crystal, space group, system, theory, density of electronic states g(E) within roughly 0.4 eV on either side of the Fermi level [states/eV per atom], strain energy per atom [meV per atom], average in-plane stress (tensile positive) [GPa]
Ti₇Mo₆, "R3̄m, #166", "+1.5% biaxial strain parallel to (0001), zero out-of-plane strain", GGA-PBEsol, 1.145, 8.826, 6.030